compound & system & functional & remark & result \\
\hline
amorphous HfO2 with 6.7 OH per nm² & reaction O-H* + InMe3 → O-InMe2* + CH4 (InMe3 = trimethylindium) at a full inhibitor layer of (dimethylamino)trimethylsilane (bound by SiMe3(NMe2) + H* → SiC3H9* + C2H7N; 2.5 per nm²), less one molecule per cell,, 1.19 nm² cell & HSE06-D3(BJ)//r2SCAN+rVV10 & not checked against measurements; one patch of a glass that a learned potential made & E_TS − E(separated reactants) -0.40 eV; transition-state energy relative to the adsorbed state 0.97 eV; transition-state energy difference between the inhibited and uninhibited surfaces (inhibited − uninhibited, each at its best site) 0.44 eV; reaction energy from the separated reactants to the adsorbed products -1.10 eV; reaction energy to the fully separated products, referenced to the separated reactants -2.06 eV \\
hydroxylated wurtzite ZnO(0001), with 5.6 bridging OH per nm² & tetrakis(ethylmethylamido)hafnium adsorbed, 1.08 nm² cell & transition-state theory on rev-vdW-DF2//r2SCAN+rVV10 & not checked against measurements; includes a rearrangement of the surface; the polar slab has an unscreened field & Arrhenius E_des for intact molecular desorption at 250 °C 2.62 eV; log10[k_des,mol (s⁻¹)] at 150 °C -6.3; log10[k_des,mol (s⁻¹)] at 250 °C -0.3; log10[k_des,mol (s⁻¹)] at 350 °C 3.7; log10[k_des,mol (s⁻¹)] at 450 °C 6.6 \\